Calculated properties

## methylated a-SiO2 representing SiOCH, with surface densities of 2.8 nm⁻² for Si-CH3 and 1.4 nm⁻² for OH, (benzene)(1,3-cyclohexadiene)ruthenium adsorbed, 1.45 nm² surface unit cell, gas-phase pressure of 10 Pa
transition-state theory on rev-vdW-DF2//r2SCAN+rVV10 results
remark: not checked against measurements; one patch of a glass that a learned potential made; the slab may have a lower form
log10 of the equilibrium fractional coverage by the intact molecule, ignoring reactions (250 °C): -8.5

## amorphous Si3N4 surface with 4.3 NH2 nm⁻² and 4.3 NH nm⁻², HfCl4 adsorbed on a full inhibitor layer of benzenethiol (bound by PhSH + NH2* → C6H5S* + NH3; 3.4 per nm²), less one molecule per cell,, 1.16 nm² surface unit cell, gas-phase pressure of 10 Pa
transition-state theory on HSE06-D3(BJ)//r2SCAN+rVV10 results
remark: not checked against measurements; one patch of a glass that a learned potential made; the slab has a lower form; with estimated vibrations
log10 of the equilibrium fractional coverage by the intact molecule, ignoring reactions (250 °C): -0.2

## bare W(110) surface, Mo(C6H6)2 adsorbed on a full inhibitor layer of (dimethylamino)trimethylsilane (bound by SiMe3(NMe2) → SiC5H14N* + ½ H2; 2.0 per nm²), less one molecule per cell,, 1.48 nm² surface unit cell, gas-phase pressure of 10 Pa
transition-state theory on optB88-vdW//r2SCAN+rVV10 results
remark: not checked against measurements; a structure isn't fully relaxed; with estimated vibrations
log10 of the equilibrium fractional coverage by the intact molecule, ignoring reactions (250 °C): 0.0

## bare Mo(110) surface, tricarbonyl(trimethylenemethane)ruthenium adsorbed on a full inhibitor layer of (dimethylamino)trimethylsilane (bound by SiMe3(NMe2) → SiC5H14N* + ½ H2; 2.0 per nm²), 1.54 nm² surface unit cell, gas-phase pressure of 10 Pa
transition-state theory on optB88-vdW//r2SCAN+rVV10 results
remark: not checked against measurements; it binds more strongly between the inhibitors; its electronic state is in doubt; with estimated vibrations
log10 of the equilibrium fractional coverage by the intact molecule, ignoring reactions (250 °C): -10.5

## bare Ru(0001) surface, bis(cyclopentadienyl)ruthenium adsorbed on a full inhibitor layer of (dimethylamino)trimethylsilane (bound by SiMe3(NMe2) → SiC5H14N* + ½ H2; 1.9 per nm²), less one molecule per cell,, 1.57 nm² surface unit cell, gas-phase pressure of 10 Pa
transition-state theory on r2SCAN+rVV10 results
remark: not checked against measurements; with estimated vibrations
log10 of the equilibrium fractional coverage by the intact molecule, ignoring reactions (250 °C): -2.3

## amorphous Al2O3 surface bearing 7.2 OH groups per nm², MoCl5 adsorbed on a full inhibitor layer of pyrrole (bound by pyrrole + OH* → C4H4N* + H2O; 2.7 per nm²), 1.11 nm² surface unit cell, gas-phase pressure of 10 Pa
transition-state theory on rev-vdW-DF2//r2SCAN+rVV10 results
remark: not checked against measurements; one patch of a glass that a learned potential made; the slab has a lower form; with estimated vibrations
log10 of the equilibrium fractional coverage by the intact molecule, ignoring reactions (400 °C): -6.8

## bare Cu(111), MoCl5 adsorbed on a full inhibitor layer of pyridine (bound by pyridine → C5H4N* + ½ H2; 4.7 per nm²), less one molecule per cell,, 1.48 nm² cell, gas at 10 Pa
transition-state theory on optB88-vdW//r2SCAN+rVV10 results
remark: not checked against measurements; with estimated vibrations
log10 of the equilibrium fractional coverage by the intact molecule, ignoring reactions (400 °C): 0.0